- monoclinic Co<sub>2</sub>CrV<sub>5</sub>Mo<sub>4</sub> (No. 12): r²SCAN bulk modulus B 244 GPa
- orthorhombic Ni<sub>5</sub>CoSi<sub>6</sub> (No. 25): r²SCAN bulk modulus B 188 GPa
- vacancy-ordered double perovskite SnK<sub>2</sub>I<sub>6</sub> (No. 225): PET-MAD-S 1.6 (machine-learned potential) bulk modulus B 12 GPa
- trigonal AlCuCo (No. 156): EAM (force field) bulk modulus B 88 GPa
- hexagonal CdK<sub>2</sub> (No. 191): LDA bulk modulus B 9 GPa
- Cs3OsO4 (I4/mmm): PET-OMat-S (machine-learned potential) bulk modulus B 28 GPa
- rhombohedral Sn<sub>2</sub>Si<sub>6</sub>C<sub>7</sub>Ge (No. 160): PET-OMAD-S (machine-learned potential) bulk modulus B 162 GPa
- tetragonal AlAuGeSe<sub>4</sub> (No. 82): PBEsol bulk modulus B 40 GPa